Computed values

We ran r2SCAN meta-GGA on GaCu5Pt6 (Immm, #71) and found that its average Bader volume of Pt is 17.2 Å³, its average Bader volume of Cu is 10.1 Å³ and its average Bader volume of Ga is 9.9 Å³. We ran r2SCAN meta-GGA on Hf2MnAg (P4/mmm) and found that its average Bader volume of Hf is 15.3 Å³, its average Bader volume of Mn is 17.5 Å³ and its average Bader volume of Ag is 22.4 Å³.